DFT results

At the r2SCAN+rVV10 level, a surface Cu atom (bonded to 9 Cu, and to Al of the adsorbate; level with the adsorbate-free surface's top heavy atom) beside reacted AlH3(NMe3) (split into C3H11AlN (on Cu) and H (on Cu)) on clean Cu(111) surface (coverage 1.14 per nm²) (remark: other products may be lower) shows a lower end of the Cu–Cu bond-length range of 2.48 angstrom, an upper end of the Cu–Cu bond-length range of 2.59 angstrom and a d(Cu–Al_ads) of 2.53 angstrom.